First-principles data

Compound, Symmetry, Theory, Result, measured
Li4Ba3Sn8, C2/m, r2SCAN+rVV10, density 5.50 g/cm³; energy above competing phases -10 meV/atom; cohesive energy 3.34 eV/atom; states at Fermi level 0.14 per eV per atom, -
Mg₂CdSeS₂, Cmc2₁, r²SCAN, density 3.42 g/cm³; energy above competing phases 41 meV/atom; cohesive energy 3.49 eV/atom, -
ordered Mg₀.₂Hg₀.₈Te, Cmc2₁, r2SCAN+rVV10, density 7.05 g/cm³; energy above competing phases 14 meV/atom; cohesive energy 2.05 eV/atom, -
Cu2MgSiSe4, Pmn21, r²SCAN, density 4.68 g/cm³; energy above competing phases 14 meV/atom; cohesive energy 3.68 eV/atom, "density = 4.676 g/cm³ (orthorhombic, single crystal, calculated from X-ray cell)"